First-principles data

Q: What does r2SCAN molecular dynamics give for the recoil ejection of InBr from the surface of clean amorphous InGaZnO4 after replacing O with 2 Br at 3.4 nm⁻² (kick along the outward normal to the group InBr as a whole, which has 3 In-O and 2 In-Br bonds to the surface and whose In lies 1.86 Å below the highest atom, 1.16 nm² cell at 0 K) (remark: not checked against measurements; a learned potential made the glass)?
A: The outward E_kin of InBr2 after escape (estimate for 8.879 eV recoil) is 0.31 eV and the outward E_kin of InBr2 after escape (estimate for 9.52 eV recoil) is 1.22 eV.